Q: What does r²SCAN give for Rh4Zn2SnSi (space group P4/mmm, no. 123)?
A: The cell volume per atom is 14 Å3/atom.